{"compound": "amorphous InGaZnO4 cooled from the melt at 270 K/ps", "system": "O atom (bonded to 1 In and 2 Ga at 1.85 to 2.08 Å), quenched sample no. 8, free of defects", "method": "LAK on r²SCAN geometries", "remark": "such values missed their lab check; a learned potential made the glass", "quadrupole coupling C_Q of ¹⁷O [MHz]": 5.05}